Calculations on the reaction SiH4 → SiH3* + H* (dissociative adsorption) on unpassivated Rh(111) surface (surface cell area 0.99 nm²) with r2SCAN+rVV10 (remark: other bonds change too; r2SCAN+rVV10's magnetism here may be an artefact) yield a zero-point energy correction to the reaction energy from the separated reactants to the product of -0.10 eV.